Simulation summary

Sn substituting for one Rh atom 2.2 Å beneath the stepped Rh(211) surface
functional: rev-vdW-DF2
height of Sn above the clean surface's top atoms: -2.19 Å
displacement of Sn from the lattice site: 0.04 Å
distance from Sn to the nearest Rh: 2.66 Å
Bader charge of Sn: 0.90 e
largest displacement of a host atom: 0.09 Å

one Sn atom replacing one Si atom 1.4 Å under the Si-terminated (111) face of NiSi2
functional: rev-vdW-DF2
remark: metastable, as the impurity lies lower away from the site
height of Sn above the clean surface's top atoms: -1.39 Å
displacement of Sn from the lattice site: 0.05 Å
distance from Sn to the nearest Ni: 2.45 Å
distance from Sn to the nearest Si: 2.77 Å
Bader charge of Sn: 0.46 e
largest displacement of a host atom: 0.17 Å